Calculated properties

At the DD-PBE0 on HSE06 geometries level, Sc on Al's site next to Zr on Al's site in wurtzite AlN (P63mc) (charge 0, spin 1/2, about C1 symmetry, nucleus: Sc with 4 N at 2.05 to 2.10 Å, part of the defect, 3.02 Å from the atom with the most spin) (remark: transition-metal guests' couplings missed their lab check; the orbital term is left out, and may be large) shows a ⁴⁵Sc isotropic hfc constant of 14.7 MHz and a b(⁴⁵Sc) (where A_∥ = a + 2b) of 29.1 MHz. At the HSE06 level, the Sc–Zr complex (Sc_Hf–Zr_Hf) in o-hafnium oxide (Pca21, no. 29) (charge 0, spin 1/2, about C1 symmetry, nucleus: Sc with 7 O at 2.11 to 2.30 Å, part of the defect, 2.16 Å from the atom with the most spin) (remark: transition-metal guests' couplings missed their lab check; the electron may be partly the host's own) shows a ⁴⁵Sc isotropic hfc constant of -14.6 MHz and a b(⁴⁵Sc) (where A_∥ = a + 2b) of -0.31 MHz.